compound; space group; system; functional; remark; result
Hf3N; R-3c; Zr substituting for Hf, 1 in 24; DFT-LDA; doubtful: it includes the strain energy of another functional's geometry; substitution energy 0.05 eV
Mg2CuNiGe2; -; film, in (010) orientation,, film thickness ca. 12 Å, Miller indices {001} in the underlying tetragonal lattice, Zn substitution at the outermost Mg positions; DFT-LDA; -; density of states within about 0.2 eV of the Fermi level 0.449 states/eV per atom